| formula | symmetry | method | computed minimum direct band gap [eV] |
|---|---|---|---|
| Be₄RuSi | F4̄3m | HSE06 | 0.40 |
| BaCoIO₆ | P312 | r2SCAN+U | 2.87 |